Simulation summary

Calculations on V_O in low-density a-InGaZnO₄ (4.75 g/cm³) with DFT (r2SCAN) (remark: a learned potential made the glass; not checked against measurements; the RPA puts such levels lower in energy) yield a site-to-site standard deviation of the +2/0 thermodynamic transition level of 0.42 eV, a σ of ε(+2/0) over sites, after any downhill hop at each charge of 0.30 eV and a site-to-site spread (SD) of the +2/0 CTL, both charge states held at one site of 0.37 eV.